Computed values

C dangling bond (backed by three Si, a C adatom over a second-layer C) with N in place of the C near the interface of SiO2 on the polar faces of 4H-SiC, in a-SiO2 0.4 Å from interface 1, the Si-face 4H-SiC(0001)/a-SiO2 interface / HISS (remark: one site in one model; includes a wider rearrangement of the stack; the same calculation in HSE06 missed its lab check) / transition level above valence band of 4H-SiC (+1/0): 1.63 eV / transition level above valence band of 4H-SiC (0/-1): 2.39 eV